Simulation summary

rearranged form of amorphous Al2O3 with OH, then modified (OH replaced by F: 5.4 per nm²), recoil ejection of AlF from the surface, kick along the outward normal to the group AlF as a whole, which has 2 Al-O and 2 Al-F bonds to the surface and whose Al lies 1.39 Å below the highest atom, 1.11 nm² cell at 0 K by DFT (r2SCAN) (remark: a learned potential made the glass) => mean Bader charge of the O bonded to it (before the kick) -1.65 e